Calculated properties

rev-vdW-DF2 gives an adatom of sulfur on the (111)-oriented platinum surface (2.1 sulfur atoms per square nanometre, energetically most favourable site) a vertical position of S above the clean surface's outermost atoms of 1.57 Å, a nearest S–Pt separation of 2.27 Å and a Bader net atomic charge Q(S) of -0.02 e.

r2SCAN+rVV10 gives polar orthorhombic (Pca21) HfO2 with Gd on 12.5% of the cation sites and F on 6.25% of the anion sites (zero stress, one Hf28Gd4O60F4 SQS supercell, coherent switching, oxygen moving across the cation planes, Pbcm pathway) (remark: 4f levels left out) a volume per cation at the transition state of 33.55 Å³ and a calculated bandgap energy (at the transition state) of 4.69 eV.

RPBE on r2SCAN geometries gives Ca migration by the vacancy mechanism in NbB2 [P6/mmm] (on Nb's site, paired with a vacancy of Nb) (remark: not checked against measurements; activation energies built on it missed their lab check) a migration barrier within the (001) plane of 6.03 eV, an upper bound on the migration barrier for three-dimensional diffusion of 8.85 eV and a peak energy of the highest impurity–vacancy exchange step, measured from the most strongly bound impurity–vacancy pair of 4.38 eV.

DFT-HSE06 predicts that Be on Ga's site next to a vacancy of Ga in wurtzite GaN [P63mc] (charge -1, spin 3/2, about C1 symmetry, nucleus: Ga with 4 N at 1.93 to 1.95 Å, 3.93 Å from the atom with the most spin) has a net spin within the atom's Voronoi cell of -0.003 electrons, a net s-electron spin within the atom's projector augmented-wave sphere of -0.005 electrons, a p contribution to the site's PAW-sphere spin magnetisation of -0.011 electrons and a d contribution to the site's PAW-sphere spin magnetisation of 0.010 electrons.

binary-encounter-Bethe (BEB) theory on G0W0 levels//ωB97X-D3(BJ) gives gaseous Ni(allyl)2 (name: bis(allyl)nickel) (remark: not checked against measurements) a σ_ion (total, electron impact, 50 eV) of 20.0 Å², a σ_ion (total, electron impact, 70 eV) of 21.2 Å², a σ_ion (total, electron impact, 100 eV) of 20.9 Å², a σ_ion (total, electron impact, 200 eV) of 17.2 Å², a σ_ion (total, electron impact, 500 eV) of 10.7 Å² and a σ_ion (total, electron impact, 1000 eV) of 6.65 Å².

LAK on r2SCAN geometries gives a Zn atom (bonded to 4 O; 2.91 Å from the defect) at interstitial H (charge -1; as a hydroxyl; nearest metals Zn at 2.6 Å, In at 2.8 Å, Ga at 2.8 Å, In at 2.8 Å and Zn at 2.9 Å) in amorphous InGaZnO_x (In/Ga/Zn molar ratio 3/1/2) (remark: such values missed their lab check; a learned potential made the glass; it may ionize in a larger cell; metals trap two of the electrons, and in HSE06 such forms are almost never as stable as charge +1) a ⁶⁷Zn NQCC (C_Q) of -15.1 MHz.

DFT-r2SCAN predicts that N substituting for O near the a-Al2O3/a-InGaZnO4 interface (2.5 Å into the a-InGaZnO4 from interface 1) (remark: one site in one model; the glass itself may hold the carrier; includes a wider rearrangement of the stack; the same calculation in HSE06 missed its lab check) has an E(+5/-1) − EV, with EV of amorphous InGaZnO4 of 1.17 eV.

RPBE//rev-vdW-DF2 gives extra H atom on NiAl(110) (Al/Ni termination) at a pre-existing H coverage of 8.5 nm⁻² (lateral cell area: 1.64 nm²) (remark: the same calculation in rev-vdW-DF2 missed its lab check on clean surfaces; the clean surface's cell may differ in width) a change in E_ads with respect to the pristine surface (positive = less strongly bound) of 0.33 eV.

LAK on r2SCAN geometries predicts that a Zn atom (bonded to 4 O at 1.98 to 2.03 Å) in a-Ga-Zn-O (cation ratio Ga:Zn = 5:1) (sample 3, generated by quenching, no defect introduced) (remark: such values missed their lab check; a learned potential made the glass) has a ⁶⁷Zn NQCC (C_Q) of 19.9 MHz.

r2SCAN molecular dynamics predicts that the recoil ejection of H from the surface of H-terminated Si0.5Ge0.5(100)-(2×1) (one H per dimer atom) after addition of 3.3 HF per nm² (3.356 eV primary knock-on atom H, 1.79 Å deeper than the outermost atom, 1 H–Ge bond to the slab, directed along the normal toward vacuum, 1.22 nm² cell, 0 K, one simulation) has a ΔPE at 2.25 fs of 1.06 eV, a ΔPE at 5.28 fs of 2.36 eV, a ΔPE at 9.82 fs of 2.86 eV, a ΔPE at 16.24 fs of 3.07 eV and a ΔPE at 24.46 fs of 3.15 eV.

one-shot HSE06 on r2SCAN+rVV10 orbitals and geometries gives a free-standing (100) film of 6 cation layers cut from polar orthorhombic (Pca21) HfO2 (polar axis c, 1×2 cell, bare, doped with 1 Ba for Hf and 1 O vacancy per 51 Å² cell, dopants in the second cation layer) (remark: not checked against measurements; includes a lasting rearrangement of the host) a solution energy per Ba, taking up rock-salt BaO and giving off monoclinic HfO2 of 0.853 eV per Ba.

r2SCAN+rVV10 predicts that an N atom (in C5H9N2, which has no bond to the surface; bonded to 3 C; one of 2 alike) of reacted 1,3-dimethylimidazol-2-ylidene (turned into C5H9N2 (with H from the slab, with no bond to the surface)) on a-SiO2 capped with 2.1 trimethylsiloxy and 2.1 OH groups per nm² (adsorbed at an areal density of 0.69/nm²) (remark: one small patch, and a learned potential made the glass; the surface is metastable, as it has a lower form; other products may be lower) has a N-C bond length (min) of 1.33 Å, a longest N-C bond distance of 1.46 Å and a height relative to the topmost heavy atom of the surface before adsorption of -1.8 Å.

r2SCAN+rVV10//rev-vdW-DF2 predicts that PF3* on Al/Rh-terminated RhAl(110) precovered with 11.9 Al*/nm² (lateral cell area: 1.01 nm²) (remark: the same calculation in rev-vdW-DF2 missed its lab check on clean surfaces) has an adsorption energy E_ads (negative = bound) of -0.57 eV and a change in E_ads with respect to the pristine surface (positive = less strongly bound) of 1.57 eV.

ωB97X-D3(BJ) gives the product complex of the gas-phase ligand exchange Cu(dmap)2 + AlH(CH3)2 → CuH(dmap) + Al(dmap)(CH3)2 (doublet; dmap: 1-dimethylamino-2-propoxide) a molar entropy at 298 K and 1 bar referenced to the isolated reactants of -203.6 J/(mol K), an internuclear distance R(O–Al) of the additional bond between the two reactant fragments of 1.91 Å, a bond order (Mayer) of the additional O···Al bonding interaction between the reactants of 0.52, a Hirshfeld partial charge summed over the first reactant's atoms of 0.38 e and an excess of spin-up over spin-down electrons on the first reactant's atoms of 0.86.

ωB97X-D3(BJ) predicts that the product complex of the gas-phase reaction Ru(dmpd)2 + Si(NH2)4 → Ru(dmpd)(NH2) + Si(NH2)3(CH(C(CH2)(CH3))2) (singlet; second reactant: a molecular model of an amino group; surface modeled: silicon nitride; dmpd: 2,4-dimethylpentadienyl) has a r(Ru–C) of the scissile bond of 4.49 Å, a MBO(Ru–C) for the bond broken during the reaction of 0.00, a r(Si–N) of the scissile bond of 3.44 Å, a MBO(Si–N) for the bond broken during the reaction of 0.00, a distance between the Ru and N atoms that become bonded in the reaction of 2.09 Å and a Mayer bond order of the Ru–N bond formed in the reaction of 0.74.

DFT-r2SCAN predicts that interstitial W in amorphous Si4O5N2 (for q = +1, averaged over cells with only the lowest-energy site of each counted) (remark: a learned potential made the glass) has a QTAIM charge of W of 1.18 e and a spin moment of the whole cell (N↑ − N↓) of 3 μ_B.

HISS gives a Ge dangling bond (backed by two O and one Ge) with added Cl near the interface of GeO2 on Ge(001) (model 2) (1.2 Å into the a-GeO2 from interface 1) (remark: one site in one model; the site was built around H, so may be tight; a lower structure may be missing; not checked against measurements) a binding energy with respect to atomic Cl (positive = exothermic binding), q = 0 → 0 of 3.40 eV, a binding energy relative to an isolated Cl atom with the Fermi level at the Ge valence band maximum (positive = bound) of 2.65 eV, a Cl binding energy with respect to the isolated atom, Fermi energy at the centre of the Ge band gap (positive if binding is favourable) of 3.11 eV and an E_bind (isolated Cl atom reference, EF = E_CBM(Ge), > 0 if bound) of 3.13 eV.

DD-r2SCAN gives arsenic incorporated on the aluminum sublattice in alpha-Al2O3 (μ_tot(q = -3) = 1 μB, μ_tot(q = -4) = 0 μB, q = -4 in a metastable atomic configuration) (remark: one charge is never the lowest (negative U); an unsure charge correction; such barriers missed their lab check, and real ones can be far lower) a classical activation energy for electron capture at charge -3, from the CC diagram of 0.01 eV and a Marcus electron-capture barrier, q = -3 of 0.01 eV.

PBEsol on r2SCAN+rVV10 geometries gives Ba4Zr3O10 in the Ruddlesden-Popper structure ((001) film, -2% biaxial, Cmce, axes from the ideal Ruddlesden-Popper cell, labelled a ≤ b) (remark: this method missed its lab check; the Ruddlesden-Popper cell can't hold tilts that may lower it) a high-frequency dielectric constant along a of 4.76, a relative permittivity at optical frequencies for E ∥ b of 4.76 and an ε∞ (E ∥ c) of 4.78.

HISS predicts that interstitial H in the HfO2/Si(001) interface region (0.2 Å into the Si from interface 1, the upper (001) face of Si against HfO2, bonded to 1 O at charge +1, bonded to 2 Hf at charge -1) (remark: one site in one model; shallow levels aren't counted; its depth differs with its charge) has a charge state stable for all Fermi levels in the Si band gap of 1 e.

HSE06 ΔSCF on r2SCAN geometries gives a Zn atom (with a share of the trapped electrons; neighbours O at 1.92, 2.22 and 2.30 Å; nearest metal Zn at 2.39 Å; 1.66 Å from the defect) at an O vacancy holding one H (charge -1; as H on metal; the missing O was bonded to 1 Ga and 3 Zn; nearest metals Zn at 1.7 Å, Ga at 1.7 Å, Zn at 1.8 Å, Zn at 2.1 Å and Zn at 3.7 Å) in a-Ga-Zn-O (cation ratio Ga:Zn = 1:1) (remark: not checked against measurements; a learned potential made the glass; it may ionize in a larger cell; metals trap two of the electrons; without the cell's charged background, about 0.2 eV higher per unit of positive charge) a zinc 2p core-level binding energy minus its mean value in the film without defects of -0.62 eV.

TASK on r2SCAN+rVV10 geometries predicts that a shorted capacitor of tetragonal (P4mm) PbZr0.5Ti0.5O3 (001) between TiC(001) electrodes (16 cation planes thick, ending in (Zr,Ti)O2 below and PbO above, ordered alloy, rock-salt TiC strained to fit the film, abrupt single-domain model, polarized toward the top interface) (remark: not checked against measurements; the electrode is strained by up to 7.7%; carriers spilled into the film in r2SCAN+rVV10, so barriers and fields reflect a pinned band edge, not the interface) has an internal electric field along the film normal (positive along the polarization) of -4.7 MV/cm.

r2SCAN on r2SCAN+rVV10 geometries gives the reaction Si-O + HCl → Si-Cl + H-O of one molecule with one Si-O bond in BSG (Si30B8O72, B:Si = 4:15) (breaking one 1.63 Å bond picked to give a low-energy product, where the target Si has 4 bonds to O and the outgoing O has 1 to B and 1 to Si, meeting at 137°) (remark: the same calculation in r2SCAN+rVV10 missed its lab check on reaction energies; the glass is a bond-switching model) a reaction energy relative to the gas-phase molecule and the pristine glass (negative = exothermic) of -0.10 eV.

r2SCAN molecular dynamics predicts that one impact of a neutral 25 eV Cl atom on free sheet of graphene (normal impact, aim point at in-plane distances of 1.10 and 1.11 Å from two outermost-layer C atoms, sample at 0 K, depths referenced to the topmost host atom, negative outward) (remark: one trajectory, not a mean) has a ΔPE at 0.8 fs of -1.13 eV, a ΔPE at 6 fs of -1.02 eV, a ΔPE at 11.3 fs of 0.73 eV, a ΔPE at 17.7 fs of 7.80 eV, a ΔPE at 23.3 fs of 13.77 eV and a ΔPE at 26.9 fs of 14.39 eV.

HISS predicts that an arsenic vacancy paired with silicon incorporated on the arsenic sublattice in zinc blende GaAs [F-43m, no. 216] (μ_tot(q = -1) = 1 μB, μ_tot(q = -2) = 0 μB, q = -1 in a metastable atomic configuration) (remark: one charge is never the lowest (negative U); the pair isn't bound at some charges; such values missed their lab check) has a vertical optical ionization energy, electron to the conduction band, initial charge state -2 of 1.18 eV and a vertical emission energy for radiative hole capture at charge state -2 of 0.54 eV.

r2SCAN+rVV10 predicts that the removal of one surface atom as Ir(g) on Ir(111) surface carrying 11.8 adsorbed oxygen atoms per nm², with no termination before adsorption (A = 0.76 nm² per surface cell) (remark: not checked against measurements; a rebuilt layer, which a real surface needn't reach; an upper bound) has a ΔE_rem (minimum over sites found, any ligands supplied by the surface) of 7.96 eV.

DFT-HSE06 gives Al on Zr's site next to F on O's site in HfZrO4 [Pc] (an ordered alloy, in its lowest form at each charge) (remark: not checked against measurements) a ΔE^f (q = 0, hydrostatic, ΔV/V0 = -1.5%) of -44 meV, a ΔE^f (q = 0, hydrostatic, ΔV/V0 = +1.5%) of 24 meV, a change in defect formation energy at -2% biaxial strain in the (001) plane for charge state 0 of -137 meV, a change in defect formation energy at +2% biaxial strain in the (001) plane for charge state 0 of -24 meV, a change in defect formation energy at -1% strain under uniaxial stress along [100], charge state 0 of 24 meV and a change in defect formation energy at +1% strain under uniaxial stress along [100], charge state 0 of -40 meV.

TASK on r2SCAN+rVV10 geometries gives the TiN/o-Hf0.5Zr0.5O2/TiN stack in short circuit ((001)-oriented Pca2_1 film, Ti-terminated (111) electrodes) (thickness 8 cation planes, ordered alloy, NaCl-type TiN strained to the film, abrupt single-domain model, cubic fluorite as the polarization reference, top interface with 1/2 additional H per outermost cation, polarization down (away from the top)) (remark: not checked against measurements; the film became distorted at an interface) an internal electric field along the film normal (positive along the polarization) of -3.8 MV/cm.

DFT-r2SCAN predicts that an In atom (bonded to 5 O; to 6 O without the defect; 2.77 Å from the defect) at an O vacancy (charge +2; the missing O was bonded to 4 In and 1 Zn; nearest metals Zn at 2.3 Å, In at 2.4 Å, In at 2.4 Å, In at 2.5 Å and In at 2.8 Å) in a-In-Zn-O (cation ratio In:Zn = 2:1) (remark: such values missed their lab check, which had only other elements; a learned potential made the glass; includes a lasting rearrangement of the glass) has a ¹¹⁵In quadrupolar coupling constant C_Q of 261 MHz and an asymmetry parameter of the nuclear quadrupole interaction of 0.39.

TASK on r2SCAN+rVV10 geometries gives a shorted metal-ferroelectric-metal structure of Pca2_1 Hf0.5Zr0.5O2(001) with Pt(111) as top and bottom electrodes (8 cation layers thick, ordered alloy, fcc Pt strained to match the film, abrupt interfaces, single domain, polarization relative to cubic fluorite) (remark: the same calculation in HSE06 missed its lab check; the electrode is strained by up to 5.7%; an electrode reconstructed) a p-type Schottky barrier with polarisation pointing towards the interface of 1.75 eV.

DFT-r2SCAN gives an O atom (bonded to 1 Ga and 2 Zn; 3.21 Å from the defect) at an O vacancy holding one H (charge +1; as H on metal; the missing O was bonded to 2 Ga and 1 Zn; nearest metals Zn at 1.7 Å, Ga at 1.8 Å, Ga at 3.1 Å, Ga at 3.3 Å and Ga at 3.3 Å) in amorphous Ga-Zn oxide (Ga:Zn = 2:1) (remark: such values missed their lab check; a learned potential made the glass) an electric quadrupole coupling constant C_Q of the O-17 nucleus of -3.73 MHz and an asymmetry parameter of the nuclear quadrupole interaction of 0.88.

DFT-HSE06 predicts that a vacancy on the Ga site near the interface of SiO2 on both polar surfaces of Al0.25Ga0.75N (depth 5.8 Å into Al0.25Ga0.75N from interface 1 (metal-face Al0.25Ga0.75N(0001)/SiO2 interface), bonded to 4 N) (remark: one site in one model; not converged with the cell's size; an unsure charge correction; this method missed its lab check) has an E(-2/-3) − EV, with EV of amorphous SiO2 of 3.04 eV and a trap level (-2/-3) below EC of a-SiO2 of 4.43 eV.